First-principles data

compound	space group	case	theory	remark	result
Si-terminated NbSi2(10-12) surface reaction Cp → cyclo[CCHCHCHCH] + H (all species adsorbed)	-	-	optB88-vdW//rev-vdW-DF2	not checked against measurements; the surface itself rearranges	reaction energy at infinite separation of the adsorbed species -0.46 eV
amorphous In-Ga-Zn oxide (In:Ga:Zn = 3:2:1)	-	O atom (bonded to 2 In, 1 Ga and 1 Zn; 2.43 Å from the defect) at an O vacancy holding one H (charge -1; as H on metal; the missing O was bonded to 2 In and 2 Ga; nearest metals In at 2.0 Å, In at 2.3 Å, Ga at 2.3 Å, Ga at 2.3 Å and In at 2.9 Å)	LAK on r2SCAN geometries	such values missed their lab check; a learned potential made the glass; it may ionize in a larger cell; metals trap two of the electrons, and in HSE06 such forms are almost never as stable as charge +1	¹⁷O QCC (C_Q) -2.98 MHz
orthorhombic Sn2Nb	Fddd	r²SCAN geometry, a < b < c setting	LAK	-	(ρ₀λ)_a, constant mean free path 21.4 ×10⁻¹⁶ Ω m²; ρλ along the b axis at constant λ 16.4 ×10⁻¹⁶ Ω m²; ρ₀λ product along c (constant mean free path approximation) 27.4 ×10⁻¹⁶ Ω m²; resistivity × mean free path (constant MFP, based on direction-averaged conductivity) 20.8 ×10⁻¹⁶ Ω m²
diamond cubic Si	Fd-3m	Co–C defect pair (Co(i)–C(Si)), charge 0, spin 1/2, about C2v symmetry, nucleus: Co with 9 Si at 2.34 to 2.66 Å, part of the defect and with the most spin	DD-PBE0 on HSE06 geometries	-	site spin magnetisation (Voronoi-cell integration) 0.927 electrons
bond scission of adsorbed POF3 that gives PF3* and O* on molybdenum (110)	-	-	rev-vdW-DF2	this method missed its lab check	E_TS − E_IS, with the adsorbed reactant as initial state 0.05 eV; saddle-point energy with respect to the gaseous reactant -1.71 eV
monoclinic HfO2	P21/c	Fe on Hf's site, charge +2, spin 3, about C1 symmetry, nucleus: Fe with 6 O at 1.80 to 2.21 Å, part of the defect and with the most spin	HSE06	transition-metal guests' couplings missed their lab check; a lower, rearranged state exists; the orbital term is left out, and may be large	isotropic ⁵⁷Fe hyperfine coupling constant A_iso -9.11 MHz; iron-57 axial hyperfine constant (A∥ − A_iso)/2 2.18 MHz
Al(CH3)2Cl/W(110) (clean surface)	-	molecular adsorption, coverage 0.88 nm⁻²	rev-vdW-DF2	at best metastable, as a reacted form is lower in r2SCAN+rVV10	shortest bond length between an Cl atom of the adsorbate and an W atom of the surface 2.54 Å
Sc-substituted wurtzite AlN (50% cation-site substitution)	-	(0001)-oriented film at -3% epitaxial strain, biaxial, one Al24Sc24N48 special quasirandom structure, uniform switching through the hexagonal layered (h-BN-type) phase	r2SCAN	not checked against measurements	ferroelectric switching energy barrier 284.7 meV per formula unit; end-point energy difference of the switching path (final minus initial) at fixed dopant arrangement 2.4 meV per formula unit